We ran optB88-vdW//r2SCAN+rVV10 on the reaction O-H* + Hf(OiPr)4 → O-Hf(OiPr)3* + iPrOH (Hf(OiPr)4 = tetraisopropoxohafnium) on wurtzite CoO(0001) with 5.7 bridging OH per nm² (a model of native cobalt oxide) (1.40 nm² of surface per supercell) (remark: r2SCAN+rVV10 missed its lab check on barriers; this method nearly closes the oxide's gap) and found that its ETS relative to the separated reactants is -2.44 eV.
We ran optB88-vdW//r2SCAN+rVV10 on the reaction MoCl5 → MoCl4* + Cl* at a full inhibitor layer of trimethylamine (bound by NMe3 → C3H8N* + ½ H2; 3.3 per nm²), less one molecule per cell, on bare Mo(110) surface (1.54 nm² of surface per supercell) (remark: not checked against measurements; from a constrained structure, not a true saddle; other bonds change too) and found that its ETS relative to the separated reactants is -4.90 eV and its reaction barrier from the adsorbed state is 0.45 eV.
When the reaction O-H* + MoCl5 → O-MoCl4* + HCl at a full inhibitor layer of benzotriazole (bound by benzotriazole + OH* → C6H4N3* + H2O; 2.1 per nm²), less one molecule per cell, on OH-terminated amorphous SiO₂ (4.1 OH nm⁻²) (1.45 nm² of surface per supercell) is calculated with r2SCAN+rVV10 (remark: not checked against measurements; one patch of a glass that a learned potential made; the reference layer relaxed to a lower form; the slab has a lower form), the ETS relative to the separated reactants is -0.16 eV, the reaction barrier from the adsorbed state is 0.83 eV, the ΔETS = ETS(with inhibitor) − ETS(without inhibitor), best site on each surface is 0.26 eV, the reaction energy from the separated reactants to the adsorbed products is -0.24 eV and the reaction energy including product desorption, relative to the separated reactants is 0.06 eV.
We ran ωB97M-V//r2SCAN+rVV10 on the reaction SiH2(g) + H* → SiH3* (insertion in a surface bond) at a surface Si atom at a step's edge on 4H-SiC(0001̄) with bilayer steps and an adsorbed H layer (slab model with a 2.62 nm² lateral cell) (remark: not checked against measurements; a structure isn't fully relaxed) and found that its ETS relative to separated reactants is -0.65 eV.
When the reaction Si-N + HF → Si-F + H-N of one molecule with one Si-N bond in hydrogenated silicon nitride glass (SiN:H, H atomic fraction 20%) represented by Si₄₄N₆₂H₂₆ (for one representative 1.76 Å Si–N bond, attacked Si coordinated by 4 N, leaving N by 3 Si, at 120° and 122° to the breaking bond) is calculated with r2SCAN on r2SCAN+rVV10 geometries (remark: barely checked against measurements; the glass is a bond-switching model; probably about 0.2 eV too low, to judge by coupled cluster on molecules; the highest of 2 saddles; the attacked bond doesn't fully break; a higher saddle may lie on the way), the transition-state energy relative to the gas-phase molecule and pristine glass is 0.75 eV and the Ea (from the molecule's lowest state next to the bond) is 0.97 eV.
When the reaction O-[C3H9Si]* + HfCl4 → O-HfCl3* + [C3H9Si]Cl at a full inhibitor layer of (dimethylamino)trimethylsilane (bound by SiMe3(NMe2) + H* → SiC3H9* + C2H7N; 3.9 per nm²) on amorphous Ta2O5 with 4.7 OH per nm² (1.27 nm² cell) is calculated with r2SCAN+rVV10 (remark: not checked against measurements; a higher saddle may lie on the way; one patch of a glass that a learned potential made; the slab has a lower form), the ETS relative to the separated reactants is 2.09 eV and the reaction barrier from the adsorbed state is 2.50 eV.
We ran r2SCAN+rVV10 on the reaction Si-H + HCl → Si-Cl + H2 of one molecule with one Si-H bond in hydrogenated amorphous silicon carbonitride (SiCN:H) with 39% H (modelled as Si36N22C28H54) (at one 1.5 Å bond picked for a low product, with the attacked Si bonded to 1 H, 1 N and 2 C, and the leaving H to 1 Si) (remark: barely checked against measurements; the glass is a bond-switching model; probably about 0.2 eV too low, to judge by coupled cluster on molecules) and found that its transition-state energy relative to the gas-phase molecule and pristine glass is 0.86 eV and its Ea (from the molecule's lowest state next to the bond) is 1.24 eV.
When the reaction HfCp(NMe2)3 → Hf(C5H5)(NMe2)2* + NMe2* (HfCp(NMe2)3 = (cyclopentadienyl)tris(dimethylamido)hafnium) at a full inhibitor layer of 2,2,6,6-tetramethyl-3,5-heptanedione (enol) (bound by Hthd → C11H19O2* + ½ H2; 1.9 per nm²) on bare Ru(0001) surface (1.57 nm² of surface per supercell) is calculated with rev-vdW-DF2//r2SCAN+rVV10 (remark: not checked against measurements; from a constrained structure, not a true saddle; the inhibitors move aside, over an unknown barrier), the ETS relative to the separated reactants is 4.07 eV, the reaction barrier from the adsorbed state is 4.67 eV and the ΔETS = ETS(with inhibitor) − ETS(without inhibitor), best site on each surface is 5.85 eV.
When the reaction [CH2O]* + Mo(NtBu)2(NMe2)2 → NMe2* + [CH2O]Mo(NtBu)2(NMe2)* (Mo(NtBu)2(NMe2)2 = bis(tert-butylimido)bis(dimethylamido)molybdenum) at a full inhibitor layer of trimethoxy(propyl)silane (bound by Si(nPr)(OMe)3 → SiC5H13O2* + CH2O* + ½ H2; 2.0 per nm²), less one molecule per cell, on bare W(110) (1.48 nm² cell) is calculated with r2SCAN+rVV10 (remark: not checked against measurements; an unconfirmed saddle; the reference layer relaxed to a lower form), the ETS relative to the separated reactants is -0.61 eV and the reaction barrier from the adsorbed state is 1.34 eV.
When the reaction [C4H9S]* + Hf(NMe2)4 → NMe2* + [C4H9S]Hf(NMe2)3 (Hf(NMe2)4 = tetrakis(dimethylamido)hafnium) at a full inhibitor layer of butanethiol (bound by BuSH → C4H9S* + ½ H2; 5.4 per nm²), less one molecule per cell, on bare Pt(111) surface (1.67 nm² of surface per supercell) is calculated with optB88-vdW//r2SCAN+rVV10 (remark: not checked against measurements; a surface atom is drawn up, over an unknown barrier; from a constrained structure, not a true saddle), the ETS relative to the separated reactants is 1.79 eV and the reaction barrier from the adsorbed state is 2.97 eV.
We ran r2SCAN on r2SCAN+rVV10 geometries on the reaction Si-N + HF → Si-F + H-N of one molecule with one Si-N bond in amorphous SiOCN with 11% H (modelled as Si40O40N18C10H14) (at one 1.73 Å bond picked for a low transition state, with the attacked Si bonded to 2 O, 1 N and 1 C, and the leaving N to 3 Si at angles of 107° and 135° to the bond) (remark: barely checked against measurements; the glass is a bond-switching model; probably about 0.2 eV too low, to judge by coupled cluster on molecules; the highest of 2 saddles; the attacked bond doesn't fully break) and found that its transition-state energy relative to the gas-phase molecule and pristine glass is 0.18 eV and its Ea (from the molecule's lowest state next to the bond) is 0.67 eV.
We ran rev-vdW-DF2//r2SCAN+rVV10 on the reaction Hf(NMe2)4 → HfC8H24N4(H)* (in which the surface's O-H bond parts, with what it took from the surface in brackets; Hf(NMe2)4 = tetrakis(dimethylamido)hafnium) at a full inhibitor layer of benzenethiol (bound by PhSH + OH* → C6H5S* + H2O; 4.2 per nm²), less one molecule per cell, on amorphous HfO2 with 6.7 OH per nm² (1.19 nm² cell) (remark: not checked against measurements; an unconfirmed saddle; one patch of a glass that a learned potential made) and found that its ETS relative to the separated reactants is -0.54 eV, its reaction barrier from the adsorbed state is 0.19 eV and its ΔETS = ETS(with inhibitor) − ETS(without inhibitor), best site on each surface is 1.33 eV.
When the reaction B-C + NH3 → B-NH2 + H-C of one molecule with one B-C bond in amorphous SiBCN network in which 8% of the atoms are hydrogen (simulation cell Si₂₈B₂₄N₅₄C₈H₁₀) (at one 1.64 Å bond picked for a low transition state and for a low product, with the attacked B bonded to 1 N and 2 C, and the leaving C to 2 B and 2 Si at angles of 91°, 117° and 121° to the bond) is calculated with PBE0-D3(BJ) on r2SCAN+rVV10 geometries (remark: barely checked against measurements; the glass is a bond-switching model; this glass's gap and easiest reactions may be those of defects; probably about 0.2 eV too low, to judge by coupled cluster on molecules), the transition-state energy relative to the gas-phase molecule and pristine glass is -0.36 eV and the Ea (from the molecule's lowest state next to the bond) is 1.13 eV.
When the reaction N-H* + Ru(PhEt)(Et-chd) → N-Ru(Et-chd)(PhEt·H)* (Ru(PhEt)(Et-chd) = (1-ethyl-1,4-cyclohexadiene)(ethylbenzene)ruthenium) at a full inhibitor layer of acetic acid (bound by AcOH + NH2* → C2H3O2* + NH3; 4.3 per nm²) on amorphous Si₃N₄ surface with 4.3 NH₂ nm⁻² and 4.3 NH nm⁻² (1.16 nm² of surface per supercell) is calculated with r2SCAN+rVV10 (remark: not checked against measurements; its edge-sharing tetrahedra may be unusually reactive; one patch of a glass that a learned potential made; the slab has a lower form), the ETS relative to the separated reactants is 2.31 eV, the ΔETS = ETS(with inhibitor) − ETS(without inhibitor), best site on each surface is 1.34 eV and the reaction energy from the separated reactants to the adsorbed products is 1.90 eV.
We ran optB88-vdW//r2SCAN+rVV10 on the reaction SiHCl3 → SiHCl2* + Cl* on OH-terminated amorphous Al₂O₃ (7.2 OH nm⁻²) (1.11 nm² of surface per supercell) (remark: r2SCAN+rVV10 missed its lab check on barriers; one patch of a glass that a learned potential made; other bonds change too; the slab has a lower form) and found that its ETS relative to the separated reactants is -0.76 eV.
When the reaction MoCl5 → MoCl4* + Cl* at a full inhibitor layer of (dimethylamino)trimethylsilane (bound by SiMe3(NMe2) + H* → SiC3H9* + C2H7N; 2.5 per nm²) on model ruthenium native oxide, disordered RuO₂ on Ru(0001), OH density 3.8 per nm² (1.57 nm² of surface per supercell) is calculated with rev-vdW-DF2//r2SCAN+rVV10 (remark: not checked against measurements; its electronic state is in doubt; one patch of a glass that a learned potential made; the top may be a constrained point on the way into the layer), the ETS relative to the separated reactants is 0.54 eV, the reaction barrier from the adsorbed state is 1.14 eV and the ΔETS = ETS(with inhibitor) − ETS(without inhibitor), best site on each surface is 2.29 eV.
When the reaction [C4H10O3P]H* + HfCl4 → [C4H10O3P]HfCl3* + HCl at a full inhibitor layer of butylphosphonic acid (bound by BuPO3H2 + OH* → PC4H10O3* + H2O; 3.4 per nm²) on amorphous TiO2 with 4.1 OH per nm² (1.46 nm² cell) is calculated with rev-vdW-DF2//r2SCAN+rVV10 (remark: not checked against measurements; an unconfirmed saddle; one patch of a glass that a learned potential made), the ETS relative to the separated reactants is -0.47 eV and the reaction barrier from the adsorbed state is 0.82 eV.
When the reaction Si-C + NH3 → Si-NH2 + H-C of one molecule with one Si-C bond in organosilicate glass (SiCOH) with CH2 as a quarter of its bridges (modelled as Si32C16O48H32) (at one 1.85 Å bond picked as typical, with the attacked Si bonded to 2 O and 2 C, and the leaving C to 2 H and 2 Si at angles of 110°, 110° and 111° to the bond) is calculated with rev-vdW-DF2 on r2SCAN+rVV10 geometries (remark: barely checked against measurements; the glass is a bond-switching model; probably about 0.2 eV too low, to judge by coupled cluster on molecules), the transition-state energy relative to the gas-phase molecule and pristine glass is 2.21 eV and the Ea (from the molecule's lowest state next to the bond) is 2.71 eV.
When the reaction [C4H9S]* + Hf(NMe2)4 → NMe2* + [C4H9S]Hf(NMe2)3 (Hf(NMe2)4 = tetrakis(dimethylamido)hafnium) at a full inhibitor layer of butanethiol (bound by BuSH → C4H9S* + ½ H2; 5.6 per nm²) on TiN(100) (clean surface) (1.78 nm² of surface per supercell) is calculated with r2SCAN+rVV10 (remark: not checked against measurements; from a constrained structure, not a true saddle; the reference layer relaxed to a lower form), the ETS relative to the separated reactants is 6.10 eV.
We ran rev-vdW-DF2 on r2SCAN+rVV10 geometries on the reaction Si-O + H2O → Si-OH + H-O of one molecule with one Si-O bond in amorphous organosilicate dielectric (SiCOH) averaging 0.67 methyl groups per silicon atom (simulated as Si₂₇C₁₈O₄₅H₅₄) (min. found across such bonds) (remark: barely checked against measurements; the glass is a bond-switching model; probably about 0.2 eV too low, to judge by coupled cluster on molecules) and found that its transition-state energy relative to the gas-phase molecule and pristine glass is 0.86 eV.
We ran rev-vdW-DF2 on r2SCAN+rVV10 geometries on the reaction Si-O + HF → Si-F + H-O of one molecule with one Si-O bond in amorphous MgSiO3 (at one 1.62 Å bond picked as typical, with the attacked Si bonded to 4 O, and the leaving O to 1 Si and 2 Mg at angles of 98° and 130° to the bond) (remark: barely checked against measurements; a learned potential made the glass; other bonds change too; probably about 0.2 eV too low, to judge by coupled cluster on molecules; the search is unsure in glasses with a metal; the highest of 2 saddles) and found that its transition-state energy relative to the gas-phase molecule and pristine glass is 1.47 eV.
When the reaction [C2H5O]* + Hf(NMe2)4 → NMe2* + [C2H5O]Hf(NMe2)3 (Hf(NMe2)4 = tetrakis(dimethylamido)hafnium) at a full inhibitor layer of ethanol (bound by EtOH + OH* → C2H5O* + H2O; 4.5 per nm²) on hydroxylated m-ZrO₂(1̄11) surface (4.5 bridging OH/nm²) (1.33 nm² of surface per supercell) is calculated with rev-vdW-DF2//r2SCAN+rVV10 (remark: not checked against measurements; from a constrained structure, not a true saddle), the ETS relative to the separated reactants is 1.13 eV and the reaction barrier from the adsorbed state is 1.67 eV.